Calculated properties

[PBEsol] Al1 Ni1 in Pm-3m, step along [010] on the Al-terminated (100) surface, 1 ML step without reconstruction, from vicinal (301) (w_terrace = 8.6 Å), 2nd most stable step-edge termination at mid-range μ in PBEsol, CN_min = 6 (Al), ΔN_Al = +0.5 per period referenced to bulk and terraces, at the 6-coordinate Al site, neighbour cutoff 2.98 Å: z − z_bulk (z along the outward normal of the vicinal surface) = -0.25 Å, mean bond strain with respect to the bulk crystal = 3.2 %
[binary-encounter-Bethe (BEB) theory on Hartree-Fock orbitals with an ωB97M-V threshold] gaseous RuMeF2, name: difluoro(methyl)ruthenium (remark: not checked against measurements; Hartree-Fock's electronic state may differ from DFT's): ionization rate constant K_iz for Maxwellian electrons at T_e = 2 eV = 8.2e-17 m³/s, ionization rate constant K_iz for Maxwellian electrons at T_e = 3 eV = 8.5e-16 m³/s, ionization rate constant K_iz for Maxwellian electrons at T_e = 5 eV = 7.1e-15 m³/s, ionization rate constant K_iz for Maxwellian electrons at T_e = 10 eV = 4.6e-14 m³/s
[B2GP-PLYP-D3(BJ)//ωB97X-D3(BJ)] gas-phase dissociative ionization e⁻ + GeMe(vinyl) → Ge(vinyl)⁺ + CH3 + 2 e⁻ (remark: not checked against measurements): thermochemical threshold E_th(0 K) = 9.53 eV
[HSE06] Au2 Sn2 Sr1 in P4/nmm, relaxed using the r2SCAN functional: average carrier speed at the Fermi level = 9.70 ×10⁵ m/s
[HSE06 on r²SCAN geometries] non-crystalline In–Ga–Zn oxide with [In]:[Ga]:[Zn] = 2:1:1, H atom (neighbours Ga at 1.59 Å (which has 3 O), In at 2.10 Å (3 O); nearest O at 2.60 and 2.65 Å) at an O vacancy holding one H (charge -1; as H on metal; the missing O was bonded to 2 In and 1 Ga; nearest metals In at 1.9 Å, Ga at 2.1 Å, In at 2.3 Å, Zn at 2.7 Å and Zn at 3.2 Å) (remark: such values missed their lab check, which had only other elements; a learned potential made the glass; it may ionize in a larger cell; metals trap two of the electrons, and in HSE06 such forms are almost never as stable as charge +1): ²H quadrupole coupling constant C_Q = 0.083 MHz, η_Q = 0.11
[r²SCAN+rVV10 on rescaled rev-vdW-DF2 geometries] C substituting for one Rh atom 0.7 Å beneath the stepped Rh(211) surface, off-site relaxation of C (remark: the same calculation in rev-vdW-DF2 missed its lab check on pure metals; the slab may have a lower magnetic state; metastable, as a structure with a displaced host atom lies lower): substitutional incorporation energy (C supplied by gaseous CH4 minus 2 H2, displaced Rh going to crystalline Rh) = 2.61 eV, energy of segregation from the corresponding site 4.5 Å deep to this site (negative if favorable) = -1.07 eV
[r²SCAN on RPBE geometries] Co in P63/mmc, N interstitial at the 1/3⟨11-20⟩{1-100} edge dislocation, b = 1/3⟨11-20⟩, line direction [0001], slip plane (1-100), one defect per 8.2 Å of dislocation line (remark: this method missed its lab check in other metals; relaxed with another moment than this method's; this method wrongly puts fcc cobalt below hcp): binding energy to the dislocation (positive = attractive) = 0.67 eV
[ωB97M-V//ωB97X-D3(BJ)] gas-phase ligand-exchange intermediate (reactants IrCl(CO)3 + BH3, products IrH(CO)3 + BH2Cl), in the singlet state, with the new bonds and those yet to be cleaved (remark: not checked against measurements): relative enthalpy ΔH at 298 K (isolated reactants taken as zero) = -80.9 kJ/mol
[scalar-relativistic CCSD(T)] free pair of neutral niobium and rhenium atoms, state: lowest found, energy reference: free atoms (remark: not checked against measurements; less sure, as one determinant describes the pair poorly): V(r = 0.9 Å) = 367.3 eV, V(r = 1 Å) = 217.8 eV
[RPBE on rescaled rev-vdW-DF2 geometries] Pt substituting for one Ir atom at a depth of 4.4 Å in Al/Ir-terminated IrAl(110) (remark: the same calculation in rev-vdW-DF2 missed its lab check on pure metals): E_sub (Pt replacing Ir, solid Pt and Ir as references) = 0.19 eV
[B2GP-PLYP-D3(BJ)//ωB97X-D3(BJ)] the gas-phase dissociative ionization e⁻ + GaF2Cl → GaF2⁺ + Cl + 2 e⁻ (remark: not checked against measurements): thermochemical threshold E_th(0 K) = 13.32 eV
[PBE0-D3(BJ)//ωB97X-D3(BJ)] the gas-phase dissociative ionization e⁻ + AlMeBr → AlMe + Br⁺ + 2 e⁻ (remark: not checked against measurements): thermochemical threshold E_th(0 K) = 14.84 eV